DFT results

SrSc$_{2}$Se$_{4}$ in Pnma, orthorhombic | r²SCAN+rVV10 | volume per atom 24.5 A^3/atom
calcium metavanadate in C2/m, monoclinic | r²SCAN | computed E$_{g}$ (direct) 3.23 eV
B20 iron germanide in P2$_{1}$3, cubic | r²SCAN | ρ 8.10 g cm⁻³ | energy relative to the most stable decomposition products 164 meV atom⁻¹ | E$_{coh}$ 4.16 eV atom⁻¹ | total density of states (TDOS) at E$_{F}$ 0.30 per eV per atom
W$_{3}$B$_{2}$ in Cmmm, orthorhombic, non-spin-polarized | r²SCAN | ρ 16.53 g cm⁻³ | total density of states (TDOS) at E$_{F}$ 0.395 per eV per atom
Pb6HBr13 in C2/m | r²SCAN+rVV10 | formation energy per atom -0.78 eV atom⁻¹
(013)-oriented Ca$_{2}$AuSi surface in Amm2, orthorhombic | r²SCAN | surface energy per unit area 0.78 J/m2
KLi$_{2}$(OH)$_{3}$ in P2$_{1}$/m, monoclinic | r²SCAN+rVV10 | formation energy per atom -1.63 eV atom⁻¹
(111)-oriented LiMgHf$_{2}$Al$_{2}$ surface in P$\bar{4}$m2, tetragonal | GGA-PBE | surface energy per unit area 1.10 J/m2
Gd$_{2}$Pt$_{6}$H in R3m, rhombohedral | r²SCAN | max. atomic moment 7.01 μ_B | magnetisation μ$_{0M}$ 1.13 T
Cu$_{3}$TaTe$_{2}$Se$_{2}$ in P3m1, trigonal | HSE06+D3 | computed VBM–CBM gap 0.00 eV
4H-SiC with aluminum doping of 10^17.55 cm⁻³ for a growth temperature of 1500 °C and an anion share of 1 | r²SCAN | log₁₀ of the valence-band hole concentration in cm⁻³ 17.13 | supersaturation (μ − μ$_{sat}$) -1.46 eV
MgAl$_{2}$Te$_{4}$ in R$\bar{3}$m, rhombohedral | vdW-DF3-opt2 | net magnetization 0.00 μB/atom